PBEsol+D3(BJ) predicts that PF3 [Ama2] (at 0.5 GPa) (remark: without LO-TO splitting) has an ω_max(Γ) of 793 cm-1. DFT (PBEsol) gives Cs1 Hg2 Li2 Rb1 Se4 [Cmm2, orthorhombic] (on the lattice of CsRbLi2Hg2Te4) (remark: without LO-TO splitting) an ω_max(Γ) of 311 cm-1. PET-OMAD-S (machine-learned potential) predicts that Ni3Sn-type Ti3In (remark: without LO-TO splitting) has an ω_max(Γ) of 252 cm-1. DFT-LDA predicts that Sn2PbSi5 (tin lead silicide) [P-42m, tetragonal] (-2.25% uniaxial strain along [001]) (remark: without LO-TO splitting) has an ω_max(Γ) of 437 cm-1. rVV10 predicts that Br1 Cl1 Ge1 [C2/m, monoclinic] (at 2 GPa) (remark: without LO-TO splitting) has an ω_max(Γ) of 217 cm-1. DFT-LDA gives Cd1 Cu2 S1 Se3 Si1 [Cm, monoclinic] (+1.6% uniaxial strain along [100]) (remark: without LO-TO splitting) an ω_max(Γ) of 459 cm-1. HSE06 hybrid DFT predicts that Ag2 S1 Se3 Si1 Zn1 [Cm, monoclinic] (-1.6% biaxial strain in the (100) plane) (remark: without LO-TO splitting) has an ω_max(Γ) of 486 cm-1. DFT (PBEsol) predicts that Bi1 Br1 Ca4 Te2 [I4/mmm, tetragonal] (at 1.5 GPa) (remark: without LO-TO splitting) has an ω_max(Γ) of 194 cm-1.